| compound | space group | case | functional | result | experimental value |
|---|---|---|---|---|---|
| Zr3Y2O9 | No. 2 | - | r2SCAN | calculated bandgap energy 4.20 eV | - |
| Pd2B | No. 60 | - | r2SCAN | crystallographic density Dx 9.74 g/cm3; cohesive energy of the solid 5.06 eV per atom; DOS(EF) 0.262 per eV per atom | Pd2B (orthorhombic, Pnnm): density 9.93 g/cm³ (theoretical density from lattice) |
| NbSe4 | No. 124 | - | r2SCAN | transparency bandwidth above the lowest plasmon energy 0.12 eV; hyperbolic bandwidth 0.33 eV; C*ab 4; lightness in CIE L*a*b* colour space 67; CIE a* 2; b* -4 | - |
| Al3CuSiAs4Se | No. 1 | temperature: 300 | Boltzmann equation in the hybrid HSE06 | average lattice thermal conductivity at 300 K (HSE06) 11.8 W m-1 K-1; smallest principal value of the HSE06 BTE lattice thermal conductivity tensor at 300 K 11.46 W m-1 K-1; κL,max/κL,min at 300 K (HSE06, BTE) 1.09; phonon ⟨Γ/ω⟩ at 300 K (HSE06, BTE) 0.80 %; relative coherence contribution to the lattice thermal conductivity at 300 K (BTE, HSE06) 0.77 % | - |